Computed values

NiB4 [R-3m], (11-20) face, 10.1 Å slab by GGA-PBEsol → N(E) within ~0.2 eV of EF 0.231 states/eV per atom
Au6In2Sn [C2/m], (100) face, 8.7 Å slab by BEEF-vdW (remark: doubtful) → N(E) within ~0.2 eV of EF 0.321 states/eV per atom
CeIrGe3 [I4mm], (100) face, 4.4 Å slab by v2-sregTM → N(E) within ~0.2 eV of EF 0.910 states/eV per atom, DOS spin polarization near EF 32.97 %, maximum spin magnetic moment on a single atom 0.808 Bohr magnetons
Pd4Au3Al [I4/mmm], (100) face, 6.1 Å slab by r²SCAN+D3(BJ) → N(E) within ~0.2 eV of EF 0.447 states/eV per atom
LaAgPb, (11-20) film, about 7 Å thick, with Au for the outermost Ag by TM (remark: doubtful) → N(E) within ~0.2 eV of EF 0.562 states/eV per atom
HfNiSi2 [P4/nmm], (100) surface, 7.3 Å film by GGA-PBEsol → N(E) within ~0.2 eV of EF 0.605 states/eV per atom
BaRu2Ge2 [Fddd], (010) face, 15.7 Å slab by GGA-PBEsol → N(E) within ~0.2 eV of EF 0.585 states/eV per atom
AgCu2 [P3112], (11-20) face, 8.4 Å slab by mBEEF → N(E) within ~0.2 eV of EF 0.263 states/eV per atom
LaYAuZn [P4mm], (110) face, 7.7 Å slab by r²SCAN+SOC (remark: doubtful) → N(E) within ~0.2 eV of EF 0.800 states/eV per atom
La3Bi2Se [P-3m1], (10-10) face, 15.7 Å slab by r²SCAN → N(E) within ~0.2 eV of EF 0.448 states/eV per atom
YCoAl2, (001) film, about 14 Å thick by DFT-LDA → N(E) within ~0.2 eV of EF 0.641 states/eV per atom
PtSi, (100) thin film, t ≈ 8 Å, outermost Si atoms replaced with Ge by rev-vdW-DF2 → N(E) within ~0.2 eV of EF 0.443 states/eV per atom
ErAg2In [Fm-3m], (110) face, 9.7 Å slab by r²SCAN → N(E) within ~0.2 eV of EF 1.432 states/eV per atom, DOS spin polarization near EF -65.02 %, maximum spin magnetic moment on a single atom 2.802 Bohr magnetons
CuGaSn [R-3m] by HISS → N(E) within ~0.2 eV of EF 0.301 states/eV per atom
SrN [C2/m] by HSE → N(E) within ~0.2 eV of EF 0.373 states/eV per atom
CaMg2Cu2 [Cmc21] by HSE (remark: doubtful) → N(E) within ~0.2 eV of EF 0.375 states/eV per atom
NbW4Mo [Amm2], (010) face, 6.3 Å slab by r²SCAN (remark: doubtful: the cells may differ in a second way, such as a distortion that only some of them made, so their differences needn't come from the stated change) → N(E) within ~0.2 eV of EF 0.839 states/eV per atom
CoNi [P-3m1], (10-11) face, 8.2 Å slab by r²SCAN → N(E) within ~0.2 eV of EF 1.004 states/eV per atom, DOS spin polarization near EF -73.14 %, maximum spin magnetic moment on a single atom 2.068 Bohr magnetons
CoFe [Cmme], (010) surface, 4.0 Å film by DFT-LDA → N(E) within ~0.2 eV of EF 1.110 states/eV per atom, DOS spin polarization near EF -60.79 %, maximum spin magnetic moment on a single atom 2.675 Bohr magnetons
Sr6PtBi2 [P-62m] by optPBE-vdW → N(E) within ~0.2 eV of EF 0.743 states/eV per atom
Ni2AgIn2, (0001) film, about 10 Å thick (on the ordered crystal's own axes), with Pd for the outermost In by HSE → N(E) within ~0.2 eV of EF 0.317 states/eV per atom
SrNi2In2, (001) thin film, roughly 10 angstroms thick, using the ordered phase's crystallographic axes, outermost indium atoms replaced by aluminum by r²SCAN → N(E) within ~0.2 eV of EF 0.705 states/eV per atom
VTi3C3N [R3m] by DFT-LDA → N(E) within ~0.2 eV of EF 0.344 states/eV per atom
Ti2Rh [I4/mmm], (001) face, 19.4 Å slab by vdW-DF-C09 → N(E) within ~0.2 eV of EF 1.067 states/eV per atom
Ag3Cu, (110) thin film, thickness ≈ 8 Å, indexed as {100} in the underlying cubic cell, Zn substituted for the outermost Ag by HSE12s (remark: doubtful) → N(E) within ~0.2 eV of EF 0.228 states/eV per atom
TiSTe [R-3m] by optB88-vdW → N(E) within ~0.2 eV of EF 0.409 states/eV per atom
La2RhPdGe4 [Amm2], (110) face, 7.7 Å slab by HSE → N(E) within ~0.2 eV of EF 0.355 states/eV per atom
TiIr2Ga [I4/mmm], (100) surface, 8.1 Å film by optPBE-vdW (remark: doubtful) → N(E) within ~0.2 eV of EF 0.660 states/eV per atom
IrPd3 [I4/mmm], (100) face, 7.8 Å slab by r²SCAN → N(E) within ~0.2 eV of EF 1.425 states/eV per atom
YRh2Ga2 [P4/nmm] by HISS → N(E) within ~0.2 eV of EF 0.375 states/eV per atom
Sr5Ca2 [C2/c], (001) surface, 5.3 Å film by WC → N(E) within ~0.2 eV of EF 0.720 states/eV per atom
ZrNiSi2 [Cmcm], (001) face, 3.8 Å slab by GGA-PBEsol → N(E) within ~0.2 eV of EF 0.654 states/eV per atom